{"formula": "AlGaPd₂Ba₂", "sg": "No. 72", "xc": "r2SCAN+rVV10", "ε′(633 nm)": -7.2, "Im(ε) at 633 nm": 15}
{"formula": "InTi₂ScC", "sg": "No. 123", "xc": "DFT (r2SCAN)", "color coordinate L*": 76, "redness (a*)": -1, "CIELAB b*": -6, "metric chroma C*ab": 6}
{"formula": "Rh₂Ni₂W", "sg": "No. 12", "xc": "DFT (r2SCAN)", "EFG Vzz (W) [×10²¹ V/m²]": 5.82, "EFG asymmetry parameter η at the W site": 0.55, "EFG Vzz (Ni) [×10²¹ V/m²]": -0.64, "EFG asymmetry parameter η at the Ni site": 0.70, "magnitude of CQ(Ni) [MHz]": 2.51, "highest ν_NQR(Ni) [MHz]": 1.35}
{"formula": "SnNi₃Mg₂", "sg": "No. 194", "xc": "DFT (r2SCAN)", "interband contribution to ε2 at 0.5 eV": 111, "interband contribution to ε2 at 0.75 eV": 72, "interband contribution to ε2 at 1 eV": 44, "interband contribution to ε2 at 1.25 eV": 30, "interband contribution to ε2 at 1.5 eV": 22, "interband contribution to ε2 at 2 eV": 12}
{"formula": "V₂ZrB₆", "sg": "No. 191", "xc": "DFT (r2SCAN)", "magnitude of CQ(V) [MHz]": 1.97, "highest ν_NQR(V) [MHz]": 0.419, "EFG Vzz (B) [×10²¹ V/m²]": -0.51, "EFG asymmetry parameter η at the B site": 0.38, "magnitude of CQ(B) [MHz]": 0.505, "highest ν_NQR(B) [MHz]": 0.259}
{"formula": "LiHCO₃", "sg": "No. 2", "xc": "r2SCAN+SOC", "electronic band gap at the r2SCAN+SOC level [eV]": 6.06}
{"formula": "K2SmTmTe4", "sg": "P2/m", "xc": "r2SCAN+rVV10", "hole effective mass along [100] [m_e]": 0.37, "m*h,b [m_e]": 0.37, "effective hole mass along the ab-plane normal [m_e]": 2.2}
{"formula": "CaFeVP₄O₁₄", "sg": "No. 1", "xc": "r2SCAN+U", "remark": "Some of its fitted couplings may be false, so none of these values can be relied on", "Curie point temperature [K]": 5.4, "mean-field ordering temperature [K]": 13, "Curie–Weiss temperature [K]": -10}